First-principles data

trigonal CdHg3Zn2S6 (P3m1, trigonal), neutral S vacancy defect (Vac_S) (site 6 of 6), supercell size: 36 atoms | SOGGA | calculated occupied-unoccupied gap: 0.017 eV
Li6PO5Cl (F-43m), neutral Li vacancy, 52-atom cell | evGW@r²SCAN | calculated occupied-unoccupied gap: 4.933 eV
monoclinic In4N3P (Pm, monoclinic), As-on-N substitution (As_N) (site 2 of 3), 1 out of 12 | HSE06 hybrid DFT | calculated occupied-unoccupied gap: 0.058 eV
Ga4Al3P4As3 (Imm2), neutral As-on-Al antisite (site 1 of 3), 28-atom cell | r²SCAN+rVV10 | calculated occupied-unoccupied gap: 0.000 eV
trigonal SrSnP2O8 (P-3, trigonal), neutral interstitial Cu (Cu_i), supercell size: 36 atoms | optB86b-vdW | calculated occupied-unoccupied gap: 0.000 eV
trigonal SbTe (P-3m1, trigonal), Pt-on-Sb substitution (Pt_Sb) (site 3 of 3), 1 out of 18 | HSE06+D3(BJ) | calculated occupied-unoccupied gap: 0.000 eV
alpha-yttrium fluorosulfide, As-on-S substitution (As_S), 1 out of 8 | r2SCAN meta-GGA | calculated occupied-unoccupied gap: 0.385 eV
monoclinic ordered Cd0.625Hg0.375Te (Cm, monoclinic), Cu-on-Hg substitution (Cu_Hg) (site 1 of 3), 1 out of 6 | PBEsol+D3 | calculated occupied-unoccupied gap: 0.000 eV
orthorhombic LiSrBi (Pnma, orthorhombic), neutral Bi self-interstitial (Bi_i), supercell size: 24 atoms | r2SCAN meta-GGA | calculated occupied-unoccupied gap: 0.000 eV
monoclinic Sn8Si7C (Cm, monoclinic), neutral Sn self-interstitial (Sn_i), supercell size: 48 atoms | HSE06 hybrid DFT | calculated occupied-unoccupied gap: 0.000 eV
orthorhombic Na2CuAs (Cmcm, orthorhombic), neutral Cu vacancy defect (Vac_Cu), supercell size: 32 atoms | HSE06 hybrid DFT | calculated occupied-unoccupied gap: 0.000 eV
orthorhombic CuSiO3 (copper metasilicate) (Pmma, orthorhombic) | HSE06+D3(BJ) (remark: not the ground state) | calculated occupied-unoccupied gap: 3.809 eV | largest on-site spin moment: 0.751 Bohr magnetons
monoclinic BaPdAsO5 (C2/c, monoclinic), Te-on-As substitution (Te_As), 1 out of 4 | HSE06 hybrid DFT | calculated occupied-unoccupied gap: 0.000 eV
trigonal ordered Sn0.0625Si0.4375Ge0.5 (P3m1, trigonal), Bi-on-Si substitution (Bi_Si) (site 1 of 3), 7.14% Bi-doped | GFN1-xTB (tight binding) | calculated occupied-unoccupied gap: 0.000 eV
W2SSeTe2 (P3m1), Sb substituting for Te (site 1 of 2), 25% Sb | MS2 | calculated occupied-unoccupied gap: 0.000 eV
orthorhombic Tl3FeCl5 (Fmmm, orthorhombic) | HSE06 hybrid DFT | calculated occupied-unoccupied gap: 2.994 eV | largest on-site spin moment: 3.520 Bohr magnetons
Ac2NOCl (P3m1), neutral N interstitial, 30-atom cell | HSE06 hybrid DFT | calculated occupied-unoccupied gap: 1.380 eV | net spin magnetization integrated over the cell: 1 Bohr magnetons | largest on-site spin moment: 0.244 Bohr magnetons
rhombohedral BTO (R3m, rhombohedral), Ru-on-Ti substitution (Ru_Ti), 1 out of 9 | HSE06 hybrid DFT | calculated occupied-unoccupied gap: 1.634 eV | net spin magnetization integrated over the cell: 2 Bohr magnetons | largest on-site spin moment: 1.505 Bohr magnetons
hexagonal Ba3CaRu2O9 (P6_3/mmc, hexagonal), Te-on-Ru substitution (Te_Ru), 1 out of 4 | r2SCAN meta-GGA (remark: not the ground state) | calculated occupied-unoccupied gap: 0.326 eV
orthorhombic Ba3Sn5 (Cmcm, orthorhombic), Ca-on-Ba substitution (Ca_Ba) (10-fold site), 1 out of 12 | HSE06 hybrid DFT | calculated occupied-unoccupied gap: 0.000 eV
tetragonal Rb3IrO4 (I4/mmm, tetragonal), Rh-on-Ir substitution (Rh_Ir), 1 out of 4 | HSE06 hybrid DFT | calculated occupied-unoccupied gap: 1.103 eV | net spin magnetization integrated over the cell: 8 Bohr magnetons | largest on-site spin moment: 0.845 Bohr magnetons
Tl2SnTe5 (Fmmm) | r2SCAN meta-GGA | calculated occupied-unoccupied gap: 0.148 eV
orthorhombic ordered Ga0.75Al0.25N (Pmm2, orthorhombic), Si-on-N substitution (Si_N) (next to 1 Al and 3 Ga), 1 out of 16 | HSE06 hybrid DFT | calculated occupied-unoccupied gap: 0.845 eV | net spin magnetization integrated over the cell: 1 Bohr magnetons | largest on-site spin moment: 0.245 Bohr magnetons
cubic NiTl2OsO6 (Fm-3m, cubic), neutral O vacancy defect (Vac_O), supercell size: 40 atoms | HSE06 hybrid DFT (remark: not the ground state; doubtful: the moment doesn't fit the electron count, so bands are partly filled on this k-mesh) | calculated occupied-unoccupied gap: 0.000 eV | net spin magnetization integrated over the cell: 7.5 Bohr magnetons | largest on-site spin moment: 1.775 Bohr magnetons